According to MACE-MPA-0 (machine-learned potential), V<sub>8</sub>Ni [I4/mmm, tetragonal] has an isotropic shear modulus μ (Hill approximation) of 49.48 GPa, a VRH-averaged elastic modulus E of 136.8 GPa, an elastic stiffness constant C<sub>11</sub> of 269.1 GPa, an elastic stiffness constant C<sub>12</sub> of 152.8 GPa, an elastic stiffness constant C<sub>13</sub> of 154.6 GPa and an elastic stiffness constant C<sub>33</sub> of 275.2 GPa. At the PET-MAD-S 1.6 (machine-learned potential) level, Ta<sub>3</sub>NbW<sub>3</sub> [Amm2, orthorhombic] shows an isotropic shear modulus μ (Hill approximation) of 66.85 GPa, a VRH-averaged elastic modulus E of 177.0 GPa, a highest Γ-point phonon frequency of the simulation cell of 199.7 cm⁻¹, a formation energy referenced to the I4/mmm phases of Ta<sub>4</sub>W<sub>3</sub> and Nb<sub>4</sub>W<sub>3</sub> of -0.625 meV atom⁻¹, a Poisson's ratio (Voigt–Reuss–Hill average) of 0.324 and a longitudinal sound speed in the polycrystalline material of 3.943 km/s.